First-principles data

formula	space group	functional	result
rhombohedral La4Ni3Pb4	R3	r²SCAN	states at Fermi level with spin-orbit coupling 0.68 per eV per atom
hexagonal URhAl	P-62m	r²SCAN	states at Fermi level with spin-orbit coupling 0.83 per eV per atom
orthorhombic Y3Mg4Pt4	Immm	r²SCAN	states at Fermi level with spin-orbit coupling 0.45 per eV per atom; cohesive energy with spin-orbit coupling 4.55 eV/atom
tetragonal Y4SnGeSe2	I-4m2	r²SCAN+rVV10	states at Fermi level with spin-orbit coupling 0.14 per eV per atom